Computed values

## SnGeOF2 (space group C2/m)
r²SCAN+rVV10 results
net spin moment: 0.00 Bohr magnetons per atom

## KPd5P3 (space group Cmcm)
a learned potential, quasi-harmonic to first order, on a structure that the potential relaxed and DFT didn't results
average linear thermal expansion coefficient at room temperature (machine-learning potential): 14.7 ppm/K
linear thermal expansivity α averaged over 300–1000 K with a machine-learned force field: 15.4 ppm/K
average Grüneisen parameter at room temperature from a machine-learning potential: 2.10
thermal pressure coefficient αK_T at room temperature (MLIP): 4.78 MPa/K
αa(300 K) from a machine-learned interatomic potential: 11.1 ppm/K
linear thermal expansion coefficient along the b axis at room temperature from a machine-learned potential: 17.5 ppm/K

## orthorhombic NbRb₃Te₄ (space group Cmc2₁, No. 36)
r²SCAN+rVV10 results
static εr: 7.7

## orthorhombic MgPtSr (space group Pnma, No. 62)
DFT-r2SCAN results
integrated solar absorptance A_sol of an optically flat surface: 41 %
−Re(ε)/Im(ε) at a wavelength of 633 nm: 0.47
reflectance R at λ = 633 nm: 61 %
daylight transmittance at a film thickness of 10 nm: 34 %
polarization-dependent reflectance difference (633 nm): 6 points
imaginary part of the interband dielectric function averaged over 800–2500 nm: 29.7

## Cd4P5I (space group I-4)
DFT-r2SCAN results
net spin moment: 0.00 Bohr magnetons per atom

## CdTaS2 (space group P-6m2)
rev-vdW-DF2 results
net spin moment: 0.00 Bohr magnetons per atom

## Cs3KLi2Ga2F12 (space group P-4m2)
DFT-r2SCAN results
density: 4.48 g/cm^3
decomposition energy (negative if stable): 45 meV atom⁻¹
E_coh: 4.16 eV atom⁻¹

## cubic AlCs₂F₆Rb (space group Fm3̄m, No. 225)
DFT-r2SCAN results
density: 4.44 g/cm^3
decomposition energy (negative if stable): -26 meV atom⁻¹
E_coh: 4.54 eV atom⁻¹

## RbBiTi2O6 (space group P4/mmm)
r²SCAN+rVV10 results
remark: without LO-TO splitting
highest optical phonon frequency at Γ: 1009 cm-1

## trigonal Br₂NZr₂ (space group P3̄m1, No. 164)
r²SCAN+rVV10 results
mean atomic volume: 19.6 Å3/atom

## tetragonal BaP₂Rh₂ (space group I4/mmm, No. 139)
DFT-r2SCAN results
decomposition energy (negative if stable): -95 meV atom⁻¹
density of states at the Fermi energy: 0.65 per eV per atom

## LiBaHS (space group P4/nmm)
DFT-r2SCAN results
density: 3.72 g/cm^3
E_coh: 3.65 eV atom⁻¹

## hexagonal CuGeI₃ (space group P6₃22, No. 182)
DFT-HSE06 results
calculated E_gap: 1.92 eV

## YCoSi2 (space group Cmcm)
PBEsol with the coupling to phonons results
linear specific heat coefficient: 6.44 mJ/(mol K²)

## cubic GaMg₃N (space group Pm3̄m, No. 221)
linear response in PBEsol results
λep: 0.34

## orthorhombic Br₂Pd (space group Pnnm, No. 58)
DFT-r2SCAN results
net spin moment: 0.00 Bohr magnetons per atom